Calculated properties

Crystal  Space group  System  observed  Method  Remark  Result
ordered Hf0.5Ti0.5GeSi  F222  (110) surface plane, 10.7 Å thick film  -  r2SCAN  -  mean NN distance 2.555 angstrom; z_max − z_min of the slab's atomic positions 10.23 angstrom; separation of the closest pair of atoms 2.396 angstrom
Ta2O5  -  (010) slab, approximately 13 Å thick  -  LDA  -  conduction band minimum below the vacuum level 5.03 eV
B2 CoHf  Pm-3m  (110) surface plane, 6.7 Å thick film  -  PBE  -  mean NN distance 2.643 angstrom; z_max − z_min of the slab's atomic positions 4.483 angstrom; separation of the closest pair of atoms 2.545 angstrom
Sn2Ge3Si3  Cm  -  -  SevenNet-l3i5 (machine-learned potential)  -  E_f 0.09 eV/atom
Mg2AgZn  Fm-3m  Cu substituting for Ag, 1 in 8  -  r2SCAN  -  density of electronic states g(E) within roughly 0.4 eV on either side of the Fermi level 0.251 states/eV per atom
wurtzite AlP  P63mc  (11-20) surface, 11.7 Å film  -  rSCAN  -  ionization potential (IP) 6.09 eV
TiMgO3  -  neutral titanium antisite on the magnesium site (Ti_Mg) in a sheet, 30-site supercell  -  HSE06  doubtful  conduction band minimum below the vacuum level 1.95 eV
ordered Ga0.5Al0.5N  R-3m  -  -  PBEsol  -  V/N 8.9 Å³/atom
willemite-II Si3N4  I-43d  neutral Si vacancy, 28-atom cell  undoped Si3N4 (amorphous): band gap = 5.0 eV (298 K)  SCAN  -  calculated largest gap near E_F 3.329 eV; calculated energy separation between the highest filled and lowest empty states 0.476 eV
rock-salt NbC  Fm-3m  (001) surface plane, 11.1 Å thick film  NbC (Fm-3m): mean surface energy = 2.35 J/m²  PBEsol  -  surface energy 1.70 J/m^2
KI  Immm  selenium dopant on an iodine site (Se_I), -2.25% (110) epitaxial strain, dopant fraction 1/16  -  PBEsol  doubtful  max. atomic spin moment m_s 0.344 μ_B
FeNaAs  P4/nmm  neutral sodium antisite on the arsenic site (Na_As), vs. pure elements, 24 atoms/cell  -  PBEsol  doubtful  defect formation energy 3.95 eV